A N monovacancy (V_N) in GaN (charge +2, spin 1/2, about C3v symmetry, nucleus: Ga with 4 N at 1.94 to 1.95 Å, 3.25 Å from the atom with the most spin) was studied in PBEsol on HSE06 geometries (remark: this charge is never the stable one), where its e²qQ/h for ⁶⁹Ga equals -4.38 MHz and its spin density integrated over the atom's Voronoi cell equals 0.004 electrons.
Within PBEsol on HSE06 geometries, Si on Ga's site next to a vacancy of Zn in InGaZnO4 in P2/m (Ga and Zn ordered in rows, charge 0, spin 1/2, about C1 symmetry, nucleus: Ga with 5 O at 1.87 to 2.18 Å, 1.89 Å from the atom with the most spin) (remark: this charge is never the stable one) is found to have an e²qQ/h for ⁶⁹Ga of -8.84 MHz and a spin density integrated over the atom's Voronoi cell of -0.006 electrons.
A defect pair of F at the O position and a Ga monovacancy (F_O–V_Ga) in beta-Ga₂O₃ in #12 (charge +1, spin 3/2, on the Ga site with 4 O at a mean 1.84 Å and the O site with 3 Ga at a mean 1.91 Å, about Cs symmetry, nucleus: Ga with 4 O at 1.82 to 1.87 Å, 1.87 Å from the atom with the most spin, mean of 2 alike) was studied in DD-PBE0 on HSE06 geometries (remark: the ground state is unsure), where its e²qQ/h for ⁶⁹Ga equals -20.3 MHz and its spin density integrated over the atom's Voronoi cell equals -0.006 electrons.